compound	space group	method	result
Pt₂CuAl	#123	r2SCAN	calculated density 14.51 g/cc; energy above the lowest-energy combination of other phases 12 meV/atom; cohesive energy of the solid 5.46 eV per atom; electronic density of states at the Fermi level N(EF) 0.18 per eV per atom
Mg₃Pd₄Sb	#166	r²SCAN+rVV10	calculated density 7.96 g/cc; energy above the lowest-energy combination of other phases 1 meV/atom; cohesive energy of the solid 3.92 eV per atom; electronic density of states at the Fermi level N(EF) 0.26 per eV per atom
K₂BaTa₂O₇	#139	r2SCAN	calculated density 6.48 g/cc; energy above the lowest-energy combination of other phases -33 meV/atom; cohesive energy of the solid 6.29 eV per atom
Zr₃TaSe₈	#166	r²SCAN+D4	calculated density 5.89 g/cc; energy above the lowest-energy combination of other phases 37 meV/atom; electronic density of states at the Fermi level N(EF) 0.36 per eV per atom
Mn₉Fe₄Ga₁₁	#65	r2SCAN	calculated density 7.35 g/cc; energy above the lowest-energy combination of other phases 91 meV/atom; cohesive energy of the solid 3.41 eV per atom; electronic density of states at the Fermi level N(EF) 0.53 per eV per atom
Na2Sr6Ni	Fm-3m	r2SCAN	calculated density 2.48 g/cc; energy above the lowest-energy combination of other phases 31 meV/atom; cohesive energy of the solid 1.93 eV per atom; electronic density of states at the Fermi level N(EF) 0.67 per eV per atom
Ti9O17	P-1	r2SCAN	calculated density 4.27 g/cc; energy above the lowest-energy combination of other phases 4 meV/atom; cohesive energy of the solid 6.78 eV per atom; electronic density of states at the Fermi level N(EF) 0.24 per eV per atom
Ni₇FeTa₁₆O₄₈	#12	r²SCAN+U	calculated density 8.38 g/cc; energy above the lowest-energy combination of other phases 0 meV/atom